Formula; Symmetry; Functional; Rigidity modulus [GPa]; Young's modulus of elasticity [GPa]
L12 NiPt3; Pm-3m; r²SCAN; 95; 254
SrPd2Zn2; I4/mmm, No. 139; r2SCAN+rVV10; 23; 64
BaBeSi; P63/mmc, No. 194; r²SCAN; 37; 88
Gd3MgN; Pm-3m, No. 221; r²SCAN; 40.7; 103
post-perovskite Mn2O3; Cmcm; r2SCAN+U; 71; 190
LaZn2; Fd-3m; PBE; 32; 80
EuRh2P2; I4/mmm; r²SCAN; 78; 198
ZrSiSb; P4/nmm, No. 129; PBE; 82; 195